First-principles data

Calculations on the (1 0 0) facet of tetragonal Mg2Rh2Si (P4/mbm) (film 9.1 angstroms in thickness) with r2SCAN+SOC yield a work function of 3.63 eV.
Calculations on a neutral Pt-on-Sc antisite in Sc2CrPt9 (P4/mmm) (24-atom cell, from the pure elements) with MACE-MPA-0 (machine-learned potential) yield a formation enthalpy of 4.22 eV.
Calculations on the (1 1 0) facet of tetragonal NiAu2Zn (P4mm) (film 8.1 angstroms in thickness) with SG4 yield a work function of 4.78 eV.
Calculations on rhombohedral Au6Cu7 (R-3m) with MACE-MPA-0 (machine-learned potential) yield an average volume per atom of 14.8 Å³/atom.
Calculations on triclinic HgTl4S2 (P-1) with r2SCAN+SOC yield a hole eff. mass (directional harmonic avg.) of 0.378 m_0.
Calculations on monoclinic Pt2CuAgBi4 (P2/m) with DFT-r2SCAN yield an average DOS within approximately ±0.4 eV of the Fermi level of 0.374 states/eV per atom and a PtAgBi2–PtCuBi2 mixing energy (P-3m1 endmembers as reference) of 15.09 meV atom⁻¹.
Calculations on monoclinic Cd4SnSe5 (C2/m) with r2SCAN+rVV10 yield an average DOS within approximately ±0.4 eV of the Fermi level of 0.097 states/eV per atom.
Calculations on the (1 1 0) facet of tetragonal MnFe2F8 (I-42m) (film 10.0 angstroms in thickness) with WC (remark: not the ground state) yield a largest atomic spin magnetic moment of 4.717 μB.
With GAM, we obtain for the (110) surface of HgGeSb2 (I-42d) (6.7 Å film) a work function of 4.58 eV.
Calculations on the (10-10) surface of Mg3RhAl3Si2 (P-62m) (17.4 Å film) with DFT-PBEsol yield a surface energy σ of 1.07 J m-2.
Calculations on the (10-10) facet of trigonal Fr2ThI6 (P-3m1) (film 14.5 angstroms in thickness) with HISS yield a theoretical min. direct gap of 4.479 eV.
With DFT-r2SCAN, we obtain for the (1 1 1) facet of cubic tantalum dihydride (Fm-3m) (film 5.2 angstroms in thickness) a work function of 4.27 eV.
Calculations on orthorhombic ZrCoCu2 (Fmmm) with EAM (force field) (remark: doubtful: it relaxed to a cell whose proportions differ from the given one's by over 8%) yield an incompressibility of 134 GPa.
Calculations on neutral interstitial Li in rhombohedral NaAg2AlF6 (R-3) (30-atom cell, chemical potentials of the pure elements) with DFT (LDA) (remark: doubtful: it includes the strain energy of another functional's geometry) yield a formation enthalpy of -1.11 eV.
With PBEsol+DMFT, we obtain for the (001) surface of GdVO3 (Pnma) (5.3 Å film) (remark: not the ground state) a maximum long-time d-shell magnetic moment in the paramagnetic phase of 1.876 μB and a max. d-shell μ_inst of 2.120 μB.
With DFT-HSE06, we obtain for the (10-10) facet of rhombohedral Ti3N (R-3c) (film 7.3 angstroms in thickness) a theoretical band gap E_g of 0.00 eV.
Calculations on monoclinic CsVCl6 (C2/m) with DFT-HSE06 yield an average volume per atom of 33.5 Å³/atom.
With DFT-PBEsol, we obtain for the (11-20) facet of hexagonal zinc telluride (P6422) (film 11.4 angstroms in thickness) a surface energy σ of 0.40 J m-2. Experiment gives ZnTe (F-43m) a surface energy of 0.56 J/m² ((110) face, fracture energy, fracture experiments).
Calculations on the (001) surface of K2Ag2GeSe4 (Fddd) (10.7 Å film) with DFT-r2SCAN yield a surface energy σ of 0.21 J m-2.
Calculations on a sheet of orthorhombic LaTe2S (Cmcm) (2-layer slab) with rVV10 yield an average DOS within approximately ±0.2 eV of the Fermi level of 0.187 states/eV per atom.
Calculations on the (10-10) surface of ZrPd4Al3 (R-3m) (5.0 Å film) with DFT-PBEsol yield a ⟨d_NN⟩ of 2.541 Å, a slab thickness between the outermost nuclei of 3.610 Å and a minimum interatomic distance of 2.493 Å.
With DFT-PBEsol, we obtain for the (100) surface of MgLaGa2Al (I-4m2) (6.5 Å film) a work function of 4.06 eV.
Calculations on a neutral native Ga interstitial in trigonal ordered In0.875Ga0.125Se (P3m1) (48-atom cell, chemical potentials of the pure elements) with SevenNet-l3i5+D3(BJ) (machine-learned potential) yield a formation enthalpy of 0.54 eV.
Calculations on a neutral Ti vacancy in orthorhombic Ti2TaAl9 (Fmmm) (36-atom cell, chemical potentials of the pure elements) with PET-MAD-S 1.6 (machine-learned potential) yield a formation enthalpy of 2.75 eV.
With DFT-PBEsol, we obtain for Rb2VCl5Br (I4mm) an average DOS within approximately ±0.4 eV of the Fermi level of 0.444 states/eV per atom, a spin polarization around the Fermi energy of 99.28 % and a largest atomic spin magnetic moment of 0.971 μB.
Calculations on orthorhombic ScGa2N3 (Cmc21) with DFT-r2SCAN yield an average volume per atom of 12.3 Å³/atom.
With DFT-HSE06, we obtain for the (110) surface of CaPb (P4/mmm) (5.0 Å film) an average DOS within approximately ±0.2 eV of the Fermi level of 0.450 states/eV per atom.
With DFT-r2SCAN, we obtain for the (1 1 0) facet of tetragonal V4Mo4Cr (I4/mmm) (film 6.4 angstroms in thickness) a surface energy σ of 2.88 J m-2.
Calculations on the (100) surface of CsGdTe4 (P4/nbm) (13.5 Å film) with DFT-r2SCAN yield an EA of 3.53 eV.
With AM05, we obtain for a neutral Ga vacancy in cubic ZrNi4Ga (F-43m) (calculated in a cell of 24 atoms) an average DOS within approximately ±0.4 eV of the Fermi level of 0.832 states/eV per atom.
Calculations on CsRbK2Lu4P4O2 (Amm2) with DFT-HSE06 yield a RbKLu2P2O–CsKLu2P2O mixing energy (I4mm endmembers as reference) of 2.070 meV atom⁻¹.
Calculations on a neutral Cd interstitial in CdHg5STe5 (Cm) (36-atom cell, from the pure elements) with r2SCAN+D3(BJ)-ATM (remark: doubtful: it includes the strain energy of another functional's geometry) yield a formation enthalpy of 0.64 eV.